{"compound": "the reaction AlH2(acac)* → AlH2* + acac* on Mo(110)", "system": "acac: acetylacetonate", "method": "harmonic transition-state theory on RPBE//rev-vdW-DF2", "remark": "DFT didn't follow the whole path", "log10 of the forward rate constant in s⁻¹ at 200 °C": 10.4, "log10 of the forward rate constant in s⁻¹ at 300 °C": 10.9, "log10 of the forward rate constant in s⁻¹ at 400 °C": 11.2, "log10 of the reverse rate coefficient in s⁻¹ per surface site at 300 °C, for unit coverages of the reacting species": 9.7, "log₁₀ of the surface reaction probability per collision from the gas phase at 300 °C": 0.0}
{"compound": "dissociation of adsorbed HCOOH into adsorbed CHOH and O on CH2CHCH2-precovered Rh(111) (3.0 CH2CHCH2 per nm²)", "system": "1.01 nm² cell", "method": "harmonic transition-state theory on RPBE//rev-vdW-DF2", "remark": "the reactant is unbound in this method, so this means little", "log10 of the forward rate constant in s⁻¹ at 200 °C": 0.5, "log10 of the forward rate constant in s⁻¹ at 300 °C": 2.6, "log10 of the forward rate constant in s⁻¹ at 400 °C": 4.1}
{"compound": "reaction Ru(cod)* → Ru* + cod* on Ru(0001)", "system": "cod: 1,5-cyclooctadiene", "method": "harmonic transition-state theory on rev-vdW-DF2", "remark": "this method missed its lab check on barriers; DFT didn't follow the whole path", "log10 of the forward rate constant in s⁻¹ at 200 °C": -1.8, "log10 of the forward rate constant in s⁻¹ at 300 °C": 0.7, "log10 of the forward rate constant in s⁻¹ at 400 °C": 2.5, "log10 of the reverse rate coefficient in s⁻¹ per surface site at 300 °C, for unit coverages of the reacting species": -0.3}
{"compound": "acac(ads) + H2O(ads) → Hacac(ads) + OH(ads) on Ir(111)", "system": "Hacac: acetylacetone (enol), acac: acetylacetonate", "method": "harmonic transition-state theory on rev-vdW-DF2", "remark": "this method missed its lab check on barriers", "log10(kf/s⁻¹) at 200 °C, per site at unit coverages": 8.0, "log10(kf/s⁻¹) at 300 °C, per site at unit coverages": 8.7, "log10(kf/s⁻¹) at 400 °C, per site at unit coverages": 9.2}
{"compound": "reaction Ni(CH3N(CH3)CH2C(CH3)O)(dmap)* → Ni(dmap)* + CH3N(CH3)CH2C(CH3)O* on Ni/Si-terminated NiSi(111)", "system": "dmap: 1-dimethylamino-2-propoxide", "method": "harmonic transition-state theory on RPBE//rev-vdW-DF2", "remark": "the saddle has no imaginary mode on a rigid slab; the surface itself rearranges; further bonds break past the saddle", "log10 of the forward rate constant in s⁻¹ at 200 °C": 12.5, "log10 of the forward rate constant in s⁻¹ at 300 °C": 12.7, "log10 of the forward rate constant in s⁻¹ at 400 °C": 12.9, "log10 of the reverse rate coefficient in s⁻¹ per surface site at 300 °C, for unit coverages of the reacting species": -5.5}